Computed values

pristine p(2×2)-reconstructed Si(100) with buckled dimers, Cl atom (bonded to Al, and to Si of the surface; one of 2 alike) of intact adsorbed AlMeCl2, surface concentration Γ = 0.85 nm⁻² by HSE06 ΔSCF on r2SCAN+rVV10 geometries (remark: its lab check passed, but had no case like this; at best metastable, as a reacted form is lower) → core-level Cl 2p3/2 binding energy (from the vacuum level of the adsorbate-free surface, calibrated to one measured line) 204.81 eV
antipolar Pbca-Hf0.5Zr0.5O2 with 6.25% of the host cations replaced by titanium, epitaxial constraint: polar phase (111), biaxial strain 0%, orientation of lowest energy for this phase, 1 SQS, Hf15Zr15Ti2O64 by r2SCAN+rVV10 → effective coordination number of O 3.4, mean bond length of O 2.132 Å
unpassivated, adsorbate-free Si(001) surface, 2×1, reaction SiCl2(g) → SiCl2* (addition to dangling bonds; the Si atom bridges the two sites) at the two atoms of one dimer (bare Ge and bare Ge), 2.36 nm² surface cell by rev-vdW-DF2//r2SCAN+rVV10 (remark: not checked against measurements) → reaction energy (from the separated reactants to the product) -1.74 eV
third intermediate in the aqueous oxidation of the Ga-As bond of GaCl2(H2O)-AsH2 (a cluster model of GaAs) by Br2, 3 further explicit waters, etchant at 1 mol/L, multistep oxidation; at this point: with the bond whole and no new group other than water on the metal after the oxidant has split by ωB97M-V/SMD//B3LYP-D4 → Ga-As Wiberg bond order (bond to the leaving group) 0.68, intrinsic atomic orbital charge on the central Ga 0.86 e, intrinsic atomic orbital charge on the leaving As 0.65 e